DFT results

When Mo2GeN [P6_3/mmc] is calculated with TM, the N(E) within ~0.2 eV of EF is 1.095 states/eV per atom. When Sr2AuAl7 [P-4m2] is calculated with AM05, the N(E) within ~0.2 eV of EF is 0.256 states/eV per atom.